DFT results

When Mo(CO)6 adsorbed on a full inhibitor layer of trimethoxy(propyl)silane (bound by Si(nPr)(OMe)3 + H* → SiC5H13O2* + CH4O; 2.8 per nm²) on non-crystalline SiO2 with 4.1 surface OH groups per square nanometer (1.45 nm² surface unit cell) is calculated with HSE06-D3(BJ)//r²SCAN+rVV10 (remark: not checked against measurements; one patch of a glass that a learned potential made; the slab has a lower form), the molecular adsorption energy (negative if bound) is -0.52 eV.